{"compound": "hydrogen-terminated Si(110) surface", "system": "reaction AsH3(g) + H* → AsH2* + H2(g) (exchange with a surface group; the two bonds swap partners) at a surface Si atom, cell cross-section 1.25 nm² parallel to the surface", "method": "r2SCAN+rVV10", "remark": "not checked against measurements", "ΔE‡ (from the adsorbed state) [eV]": 2.07, "saddle-point energy relative to the separated reactants [eV]": 1.92, "Ea,rev (from adsorbed products) [eV]": 2.31, "overall energy barrier including desorption (largest rise from any state to a later one) [eV]": 2.07}
{"compound": "a-SiO2 (4.1 OH/nm²) bearing O-MoOF3* from O-H* + MoOF4 → O-MoOF3* + HF", "system": "reaction MoOF3* + H2 → MoHOF2* + HF, cell footprint 1.45 nm²", "method": "r2SCAN+rVV10", "remark": "not checked against measurements; one patch of a glass that a learned potential made; the slab has a lower form", "barrier height measured from the adsorbed state [eV]": 1.71, "ETS − E(separated reactants) [eV]": 1.61, "ΔE, separated reactants → adsorbed products [eV]": 1.19, "energy of the separated products relative to the separated reactants [eV]": 1.40, "ΔE_des (gaseous product) [eV]": 0.21}
{"compound": "otherwise H-covered Si(001)-2×1 with rebonded SB steps", "system": "reaction BH3(g) → BH2* + H* (dissociative adsorption) at two neighbouring rebonded atoms at a step's foot (bare Ge and bare Ge), 4.73 nm² cell", "method": "r2SCAN+rVV10", "remark": "this method missed its lab check on barriers; a higher saddle may lie on the way; the saddle covers only a later part of the step", "forward barrier from the beginning of the reaction path [eV]": 0.02, "saddle-point energy relative to the separated reactants [eV]": -1.38, "activation energy for the back reaction [eV]": 0.51}